First-principles data

| crystal | case | theory | remark | monolayer thickness (from the uncoated surface's top atom to the molecules', not counting H) [Å] |
|---|---|---|---|---|
| bare Ag(111) | ordered monolayer of the alcohol C12H26O (R-OH → RO* + ½ H2, R = dodecyl), 4.63 molecules per nm², 1 per cell | rev-vdW-DF2 | this kind of calculation missed its lab check | 13.8 |
| TiO₂(101) (anatase, clean surface) | ordered monolayer of the thiol C7H8S (R-SH → RS* + H*, R = benzyl, H* on a surface anion), 2.58 molecules per nm², 1 per cell | rev-vdW-DF2 | this kind of calculation missed its lab check; protons moved, so the layer isn't quite the equation's product | 4.3 |
| bare WC(0001), ending in W | ordered monolayer of the thiol C12H26S (R-SH → RS* + ½ H2, R = dodecyl), 3.9 molecules per nm², 2 per cell | rev-vdW-DF2 | this kind of calculation missed its lab check | 12.9 |
| bare Ta(110) surface | ordered monolayer of the phosphonic acid C11H25O3P (R-PO(OH)2 → RPO3H* + ½ H2, R = undecyl), 5.21 molecules per nm², 2 per cell | rev-vdW-DF2 | this kind of calculation missed its lab check | 16.0 |